First-principles data

Formula	Symmetry	System	Method	Remark	Formation enthalpy [eV]
TiNb₄TaC₆	P1, No. 1	neutral point defect V_C (next to 4 Nb and 2 Ti), 36-atom supercell, referenced to the pure elements	r2SCAN	-	0.46
Y₈Si₅As	I4̄, No. 82	neutral point defect V_Y (site 1 of 2), 28-atom supercell, referenced to the pure elements	OFR2	doubtful: it includes the strain energy of another functional's geometry	2.80
InGa₂AsSb₂	Pm, No. 6	neutral point defect V_In (next to 1 As and 3 Sb), 24-atom supercell, referenced to the pure elements	PBEsol+D3(BJ)	doubtful: it includes the strain energy of another functional's geometry	2.06
Hg₂STe	I4̄2d, No. 122	neutral point defect V_Te, 32-atom supercell, referenced to the pure elements	r2SCAN	-	1.23
Fe₁₂PtPd₃	Im3̄m, No. 229	neutral point defect Pd_Fe, 32-atom supercell, referenced to the pure elements	MS-B86bl	doubtful: it includes the strain energy of another functional's geometry	-0.30
Ga₈As₇Sb	Pm, No. 6	neutral point defect V_Ga (site 2 of 8), 32-atom supercell, referenced to the pure elements	r²SCAN+D3(BJ)	doubtful: it includes the strain energy of another functional's geometry	3.33
Bi4Se2S	R-3m	neutral B interstitial, 28-atom cell, from the pure elements	r2SCAN	doubtful: it includes the strain energy of another functional's geometry	2.72
CaAl2Si2	P63/mmc	neutral Al interstitial, 30-atom cell, from the pure elements	LDA	doubtful: it includes the strain energy of another functional's geometry	0.93